First-principles data

When P<sub>2</sub>SSc<sub>3</sub> (P6<sub>3</sub>/mmc) is calculated with phonons alone in PBEsol, at 300 K, the electron MFP at 300 K is 15.0 nm.

When Mg3Ti4N7 (C2/m) is calculated with phonons alone in PBEsol, at 300 K, the electron MFP at 300 K is 6.0 nm.

We ran phonons alone in PBEsol, at 300 K on intermetallic Pd<sub>2</sub>AgHg (I4/mmm) and found that its electron MFP at 300 K is 60.2 nm.

We ran phonons alone in r²SCAN, at 300 K on intermetallic DyCdGa (P-62m) and found that its electron MFP at 300 K is 20.9 nm.

When Ta<sub>2</sub>Nb<sub>2</sub>V<sub>7</sub>Ge (tantalum niobium vanadium germanide) (P-3m1) is calculated with phonons alone in r²SCAN, at 300 K, the electron MFP at 300 K is 1.8 nm.

We ran phonons alone in PBEsol, at 300 K on intermetallic Dy<sub>6</sub>Ga<sub>3</sub>Sn<sub>7</sub> (P-6) and found that its electron MFP at 300 K is 10.8 nm.

We ran phonons alone in PBEsol, at 300 K on ZrSiSe (zirconium silicon selenide) (P4/nmm) and found that its electron MFP at 300 K is 25.3 nm.

We ran phonons alone in PBEsol, at 300 K on Nb<sub>2</sub>CH (P3m1) and found that its electron MFP at 300 K is 12.6 nm.

We ran phonons alone in r²SCAN, at 300 K on C<sub>2</sub>NTaW<sub>2</sub> (Amm2) and found that its electron MFP at 300 K is 27.8 nm.